Calculated properties

otherwise chlorine-terminated Ge(001) 2x1 surface, reaction SbH3(g) → SbH2* + H* (dissociative adsorption) at the two atoms of one dimer (bare Ge and bare Ge), lateral cell area of 2.56 nm²
functional: rev-vdW-DF2//r²SCAN+rVV10
remark: not checked against measurements
ΔE_ads before reaction (negative if bound): -1.08 eV
energy of reaction, from isolated reactants to product: -1.76 eV

α-cristobalite SiO2(101) with 4.9 single silanols per nm², reaction O-GaMe2* + N2O → O-GaMe(OMe)* + N2 (oxidant's insertion; following O-H* + GaMe3 → O-GaMe2* + CH4; the grafted Ga is bonded to one O and one OH of the surface), 1.63 nm² cell
functional: rev-vdW-DF2//r²SCAN+rVV10
remark: not checked against measurements
pre-reaction adsorption energy (negative = energetically favorable): -0.23 eV
reaction energy with reactants and products at infinite separation: -2.66 eV
pre-desorption reaction energy E_rxn (vs. separated reactants): -2.77 eV
energy cost of releasing the product molecule from the surface into the gas phase: 0.11 eV